Computed values

When monoclinic C10H6Cu2N4 (C2/c, monoclinic) is calculated with r2SCAN+rVV10 shifted to the HSE06 gap, the n∞ is 1.95, the optical permittivity ε_opt is 3.78, the refractive index at a wavelength of 589 nm is 2.05, the long-wavelength refractive-index anisotropy is 0.452, the birefringence at 589 nm is 0.567 and the Abbe coefficient is 9.6.

When tetragonal Ba4La2Cu2O9 (P-4n2, tetragonal) is calculated with r2SCAN shifted to the HSE06 gap, the n∞ is 2.06, the optical permittivity ε_opt is 4.23, the refractive index at a wavelength of 589 nm is 2.14, the long-wavelength refractive-index anisotropy is 0.236, the birefringence at 589 nm is 0.353 and the Abbe coefficient is 15.

We ran r2SCAN shifted to the HSE06 gap on LiCuO2 (C2/m) and found that its n∞ is 2.34, its optical permittivity ε_opt is 5.48, its refractive index at a wavelength of 589 nm is 2.53, its long-wavelength refractive-index anisotropy is 0.964, its birefringence at 589 nm is 1.166 and its absorption threshold for vertical transitions at α = 1 μm⁻¹ is 2.83 eV.

We ran r2SCAN+U shifted to the HSE06 gap on monoclinic Ca2MnPtO6 (C2/m, monoclinic) and found that its n∞ is 2.80, its optical permittivity ε_opt is 7.83, its refractive index at a wavelength of 589 nm is 3.65, its long-wavelength refractive-index anisotropy is 0.128, its birefringence at 589 nm is 0.568 and its absorption threshold for vertical transitions at α = 1 μm⁻¹ is 1.85 eV.

When rhombohedral Rb3Y3TiSe8 (R-3m, rhombohedral) is calculated with r2SCAN+rVV10 shifted to the HSE06 gap, the n∞ is 2.41, the optical permittivity ε_opt is 5.80, the refractive index at a wavelength of 589 nm is 2.74, the long-wavelength refractive-index anisotropy is 0.229, the birefringence at 589 nm is 0.327 and the absorption threshold for vertical transitions at α = 1 μm⁻¹ is 1.85 eV.

We ran r2SCAN+rVV10 shifted to the HSE06 gap on monoclinic Tl3Nd2DyS6 (C2/m, monoclinic) and found that its n∞ is 2.59, its optical permittivity ε_opt is 6.70, its refractive index at a wavelength of 589 nm is 2.78, its long-wavelength refractive-index anisotropy is 0.043, its birefringence at 589 nm is 0.055 and its absorption threshold for vertical transitions at α = 1 μm⁻¹ is 3.01 eV.

When CaCdPH (P63mc) is calculated with r2SCAN shifted to the HSE06 gap, the n∞ is 2.72, the optical permittivity ε_opt is 7.39, the refractive index at a wavelength of 589 nm is 3.03, the long-wavelength refractive-index anisotropy is 0.152, the birefringence at 589 nm is 0.254 and the absorption threshold for vertical transitions at α = 1 μm⁻¹ is 2.56 eV.

We ran r2SCAN+U shifted to the HSE06 gap on rhombohedral Cs2CeFe2O6 (R-3m, rhombohedral) and found that its n∞ is 1.96, its optical permittivity ε_opt is 3.85, its refractive index at a wavelength of 589 nm is 2.06, its long-wavelength refractive-index anisotropy is 0.200, its birefringence at 589 nm is 0.246 and its absorption threshold for vertical transitions at α = 1 μm⁻¹ is 2.75 eV.

When monoclinic InPaI6 (C2/m, monoclinic) is calculated with r2SCAN+rVV10 shifted to the HSE06 gap, the n∞ is 2.31, the optical permittivity ε_opt is 5.35, the refractive index at a wavelength of 589 nm is 2.81, the long-wavelength refractive-index anisotropy is 0.228, the birefringence at 589 nm is 0.727 and the absorption threshold for vertical transitions at α = 1 μm⁻¹ is 2.10 eV.

When LiTl2Pu3O12 (R-3m) is calculated with r2SCAN shifted to the HSE06 gap, the n∞ is 2.30, the optical permittivity ε_opt is 5.27, the refractive index at a wavelength of 589 nm is 2.50, the long-wavelength refractive-index anisotropy is 0.178, the birefringence at 589 nm is 0.359 and the absorption threshold for vertical transitions at α = 1 μm⁻¹ is 2.71 eV.

We ran r2SCAN shifted to the HSE06 gap on rhombohedral BaPd4O8 (R-3m, rhombohedral) and found that its n∞ is 2.47, its optical permittivity ε_opt is 6.10, its refractive index at a wavelength of 589 nm is 2.82, its long-wavelength refractive-index anisotropy is 0.509, its birefringence at 589 nm is 0.783 and its absorption threshold for vertical transitions at α = 1 μm⁻¹ is 1.42 eV.

We ran r2SCAN+rVV10 shifted to the HSE06 gap on KPt2Te3 (R-3m) and found that its n∞ is 3.50, its optical permittivity ε_opt is 12.3, its refractive index at a wavelength of 589 nm is 4.25, its long-wavelength refractive-index anisotropy is 0.820, its birefringence at 589 nm is 1.659 and its absorption threshold for vertical transitions at α = 1 μm⁻¹ is 0.88 eV.

We ran r2SCAN+rVV10 shifted to the HSE06 gap on tetragonal RbBaPaS4 (I4mm, tetragonal) and found that its n∞ is 2.27, its optical permittivity ε_opt is 5.14, its refractive index at a wavelength of 589 nm is 2.45, its long-wavelength refractive-index anisotropy is 0.044, its birefringence at 589 nm is 0.018 and its absorption threshold for vertical transitions at α = 1 μm⁻¹ is 2.79 eV.

When tetragonal Ti2Pd2AlSb (I-42d, tetragonal) is calculated with r2SCAN shifted to the HSE06 gap, the n∞ is 4.59, the optical permittivity ε_opt is 21.1, the refractive index at a wavelength of 589 nm is 4.48, the long-wavelength refractive-index anisotropy is 0.032, the birefringence at 589 nm is 0.030 and the absorption threshold for vertical transitions at α = 1 μm⁻¹ is 1.08 eV.

We ran r2SCAN+rVV10 shifted to the HSE06 gap on Bi3ScSe6 (P21/m) and found that its n∞ is 3.67, its optical permittivity ε_opt is 13.5, its refractive index at a wavelength of 589 nm is 4.88, its long-wavelength refractive-index anisotropy is 0.224, its birefringence at 589 nm is 0.654 and its absorption threshold for vertical transitions at α = 1 μm⁻¹ is 1.45 eV.

When Rb3KIn2Br6 (C2/m) is calculated with r2SCAN+rVV10 shifted to the HSE06 gap, the n∞ is 1.83, the optical permittivity ε_opt is 3.35, the refractive index at a wavelength of 589 nm is 1.89, the long-wavelength refractive-index anisotropy is 0.009, the birefringence at 589 nm is 0.008 and the Abbe coefficient is 17.

When Sr2CoN2 (C2/m) is calculated with r2SCAN shifted to the HSE06 gap, the n∞ is 2.59, the optical permittivity ε_opt is 6.69, the refractive index at a wavelength of 589 nm is 3.11, the long-wavelength refractive-index anisotropy is 0.526, the birefringence at 589 nm is 1.048 and the absorption threshold for vertical transitions at α = 1 μm⁻¹ is 2.08 eV.

When triclinic C24H23BrO3 (P1, triclinic) is calculated with r2SCAN+rVV10 shifted to the HSE06 gap, the n∞ is 1.77, the optical permittivity ε_opt is 3.13, the refractive index at a wavelength of 589 nm is 1.82, the long-wavelength refractive-index anisotropy is 0.286, the birefringence at 589 nm is 0.338 and the Abbe coefficient is 20.

We ran r2SCAN+rVV10 shifted to the HSE06 gap on monoclinic KLiMgCl4 (P21/m, monoclinic) and found that its n∞ is 1.61, its optical permittivity ε_opt is 2.60, its refractive index at a wavelength of 589 nm is 1.63, its long-wavelength refractive-index anisotropy is 0.016, its birefringence at 589 nm is 0.017 and its Abbe coefficient is 50.

When TlBe2F5 (C2/c) is calculated with r2SCAN shifted to the HSE06 gap, the n∞ is 1.53, the optical permittivity ε_opt is 2.34, the refractive index at a wavelength of 589 nm is 1.55, the long-wavelength refractive-index anisotropy is 0.005, the birefringence at 589 nm is 0.005 and the Abbe coefficient is 45.

We ran r2SCAN shifted to the HSE06 gap on orthorhombic tricalcium phosphate (Ca3(PO4)2) (Amm2, orthorhombic) and found that its n∞ is 1.63, its optical permittivity ε_opt is 2.66, its refractive index at a wavelength of 589 nm is 1.64, its long-wavelength refractive-index anisotropy is 0.019, its birefringence at 589 nm is 0.019 and its Abbe coefficient is 68. In the lab, Ca3(PO4)2 (α, P21/c) shows a size of the birefringence of 0.003. In the lab, Ca3(PO4)2 (β (whitlockite), R3c) shows a refractive index of 1.629 (at 589 nm).

We ran r2SCAN shifted to the HSE06 gap on tetragonal RbTlCdF4 (I4mm, tetragonal) and found that its n∞ is 1.65, its optical permittivity ε_opt is 2.71, its refractive index at a wavelength of 589 nm is 1.67, its long-wavelength refractive-index anisotropy is 0.010, its birefringence at 589 nm is 0.009 and its Abbe coefficient is 37.

We ran r2SCAN shifted to the HSE06 gap on orthorhombic Ta2Pd3S8 (Pbam, orthorhombic) and found that its n∞ is 3.26, its optical permittivity ε_opt is 10.6, its refractive index at a wavelength of 589 nm is 3.95, its long-wavelength refractive-index anisotropy is 0.201, its birefringence at 589 nm is 0.220 and its absorption threshold for vertical transitions at α = 1 μm⁻¹ is 1.64 eV.

We ran r2SCAN+rVV10 shifted to the HSE06 gap on triclinic C10H9NO6 (P-1, triclinic) and found that its n∞ is 1.76, its optical permittivity ε_opt is 3.09, its refractive index at a wavelength of 589 nm is 1.81, its long-wavelength refractive-index anisotropy is 0.434, its birefringence at 589 nm is 0.485 and its Abbe coefficient is 21.